Computed values

Q: What does DFT (r2SCAN) give for NiPt2Ag (10-11) (R-3m, no. 166) (terminated by half a layer of Ni over Pt)?
A: The average surface stress (f_xx + f_yy)/2 (positive in tension) is 1.9 N/m.

Task: estimate the r2SCAN+rVV10 result for C4H6ClCuN10 (010) (P2/c, no. 13) (terminated by Cl over half a layer of H and 2 C).
Answer: average surface stress (f_xx + f_yy)/2 (positive in tension) 0.0 N/m

Task: estimate the DFT (r2SCAN) result for NiNb3S6 (0001) (P6322, no. 182) (terminated by half a layer of Ni over 3 S).
Answer: average surface stress (f_xx + f_yy)/2 (positive in tension) -0.2 N/m

Task: estimate the DFT (r2SCAN) result for Ba2CrO5 (001) (C2/m, no. 12) (terminated by O over CrO).
Answer: average surface stress (f_xx + f_yy)/2 (positive in tension) 0.4 N/m

Q: What does DFT (r2SCAN) give for orthorhombic zinc monoantimonide (010) (Pbca, no. 61) (terminated by Zn over Sb)?
A: The average surface stress (f_xx + f_yy)/2 (positive in tension) is 0.0 N/m.

Q: What does DFT (r2SCAN) give for TiSnO4 (110) (I41md, no. 109) (terminated by 2 O over TiSn)?
A: The average surface stress (f_xx + f_yy)/2 (positive in tension) is 0.6 N/m.

Q: What does DFT (r2SCAN) give for CaPtSi (201) (P213, no. 198) (terminated by Pt over Pt and Si)?
A: The average surface stress (f_xx + f_yy)/2 (positive in tension) is 0.3 N/m.

Task: estimate the DFT (r2SCAN) result for MgZrZn3 (010) (Cmcm, no. 63) (terminated by Mg over Zn).
Answer: average surface stress (f_xx + f_yy)/2 (positive in tension) 1.5 N/m

Q: What does DFT (r2SCAN) give for C40 tantalum disilicide (10-10) (terminated by half a layer of Ta over 2 Si)?
A: The average surface stress (f_xx + f_yy)/2 (positive in tension) is 1.0 N/m.

Task: estimate the DFT (r2SCAN) result for La3BiO7 (110) (Cmcm, no. 63) (terminated by half a layer of La2Bi2 over 3 O).
Answer: average surface stress (f_xx + f_yy)/2 (positive in tension) 1.4 N/m

Q: What does DFT (r2SCAN) give for TaV2O6 (110) (P42/mnm, no. 136) (terminated by 3 O over Ta2V4O6)?
A: The average surface stress (f_xx + f_yy)/2 (positive in tension) is 1.2 N/m.

Q: What does DFT (r2SCAN) give for Zr6FeTe2 (10-10) (P-62m, no. 189) (terminated by Zr over Te)?
A: The average surface stress (f_xx + f_yy)/2 (positive in tension) is 0.0 N/m.

Q: What does r2SCAN+rVV10 give for the (100) facet of Cs2PtCl4 (cesium tetrachloroplatinate(II)) (P4/mmm, no. 123) (terminated by half a layer of Cs over 2 Cl)?
A: The average surface stress (f_xx + f_yy)/2 (positive in tension) is -0.1 N/m.

Task: estimate the DFT (r2SCAN) result for TbMgSn (001) (I4/mmm, no. 139) (terminated by Tb over Sn).
Answer: average surface stress (f_xx + f_yy)/2 (positive in tension) 0.8 N/m

Task: estimate the DFT (r2SCAN) result for the (041) surface of Ru5Si3 (Pbam) (ending in Ru2Si over RuSi).
Answer: average surface stress (f_xx + f_yy)/2 (positive in tension) 3.9 N/m

Q: What does DFT (r2SCAN) give for SrMgGe (101) (Pnma, no. 62) (terminated by SrGe over Sr)?
A: The average surface stress (f_xx + f_yy)/2 (positive in tension) is 0.5 N/m.

Task: estimate the DFT (r2SCAN) result for GaCrTaO6 (110) (P42nm, no. 102) (terminated by 3 O over Ga2Cr2Ta2O6).
Answer: average surface stress (f_xx + f_yy)/2 (positive in tension) 1.3 N/m

Task: estimate the DFT (r2SCAN) result for GaAlS3 (010) (Cc, no. 9) (terminated by GaAlS3 over GaAlS3).
Answer: average surface stress (f_xx + f_yy)/2 (positive in tension) -0.2 N/m

Task: estimate the DFT (r2SCAN) result for Hf3B4 (001) (Immm, no. 71) (terminated by Hf over B).
Answer: average surface stress (f_xx + f_yy)/2 (positive in tension) 4.7 N/m

Task: estimate the DFT (r2SCAN) result for Ni2In-type MnNiGe (10-10) (terminated by NiGe over 2 Mn).
Answer: average surface stress (f_xx + f_yy)/2 (positive in tension) 3.6 N/m

Task: estimate the DFT (r2SCAN) result for the (10-10) surface of Ba3FeIr2O9 (P63/mmc) (ending in half a plane of Ba2Fe2 over O).
Answer: average surface stress (f_xx + f_yy)/2 (positive in tension) 0.3 N/m

Q: What does DFT (r2SCAN) give for the (001) surface of TaNi3 (Pmmn) (ending in 2 Ni over Ni)?
A: The average surface stress (f_xx + f_yy)/2 (positive in tension) is 2.5 N/m.

Q: What does DFT (r2SCAN) give for LaPd4Sb (110) (Cmmm, no. 65) (terminated by half a layer of PdSb over Pd)?
A: The average surface stress (f_xx + f_yy)/2 (positive in tension) is 1.6 N/m.

Q: What does DFT (r2SCAN) give for Sc4As3Te (10-10) (P63/mmc, no. 194) (terminated by Sc2As2Te over Sc4As2)?
A: The average surface stress (f_xx + f_yy)/2 (positive in tension) is -0.2 N/m.